## gas-phase reaction Si(OCH3)3(CH2CH2CH3) + Si(OH)(OSiH3)3 → Si(OH)(OCH3)2(CH2CH2CH3) + Si(OCH3)(OSiH3)3, second reactant: a molecular model of a lone silanol; surface modeled: silica
r²SCAN-D4 on a saddle from the learned potential OrbMol-v2 results
remark: not checked against measurements; DFT didn't confirm this saddle
relative electronic energy of the singlet TS for step 2 of 2 (separated reactants taken as zero): 27.6 kJ/mol

## dissociation of SiH3I* into SiH2I* and H* on the Si-terminated HfSi(210) surface (lattice parameters b < c < a)
RPBE//rev-vdW-DF2 results
remark: the barrier may be far too high, as the path may not begin at the reactant's lowest pose; it probably has a faster way to split
activation energy from the adsorbed reactant: 0.42 eV
transition-state energy relative to the gas-phase reactant: -0.55 eV

## α-cristobalite SiO2(101) with 4.9 single silanols per nm², band of the O-H stretch of weakly hydrogen-bonded OH bonded to Si (the higher in wavenumber of 2 such; 2 modes per cell) at the reacting site before the step O-H* + Si(nPr)Cl3 → O-SiCl3* + C3H8, 1.6 nm² cell
rev-vdW-DF2 results
remark: such values missed their lab check in r2SCAN+rVV10
intensity-weighted harmonic frequency ΣI_iω_i/ΣI_i: 3622 cm⁻¹

## cubic ordered In0.25Al0.75P (P-43m), ruthenium incorporated on the aluminum sublattice (Ru_Al), an ordered alloy
HSE06 results
remark: a charge may not be stable
lowest stable charge state q: -2 e